The (010) surface of CoWP (Pnma) (3.8 Å film) was studied in DFT-PBE, where its surface energy equals 2.25 J/m2.
a cubic PbTe(110) slab (Fm3̄m, no. 225) (thickness t = 4.5 Å) was studied in PET-OMat-S (machine-learned potential), where its surface energy equals 0.15 J/m2.
Within PET-OMat-S (machine-learned potential), a cubic Fe(001) slab (Fm3̄m, no. 225) (thickness t = 15.4 Å) is found to have a surface energy of 2.59 J/m2. When Fe (bcc, Im-3m) is measured, the mean surface energy is 2.1 J/m².
a c-BN(110) slab (thickness t = 12.7 Å) was studied in DFT-PBEsol, where its surface energy equals 3.20 J/m2.
Within DFT-PBEsol, the (100) surface of Ag (C2/m) (7.3 Å film) (remark: doubtful: it includes the strain energy of another functional's geometry) is found to have a surface energy of 1.17 J/m2. When Ag (Fm-3m) is measured, the mean surface energy is 1.14 J/m² (crystal-vapor).
Within DFT-PBE, an orthorhombic CsAuO(100) slab (Cmcm, no. 63) (thickness t = 5.8 Å) (remark: doubtful: it includes the strain energy of another functional's geometry) is found to have a surface energy of 0.19 J/m2.
Within SevenNet-l3i5 (machine-learned potential), an orthorhombic ordered Zr₀.₅Ti₀.₅Si(010) slab (Pmc2₁, no. 26) (thickness t = 15.5 Å) is found to have a surface energy of 2.04 J/m2.
Within DFT (LDA), the (100) surface of PtNiGe2 (Pmn21) (7.1 Å film) is found to have a surface energy of 1.64 J/m2.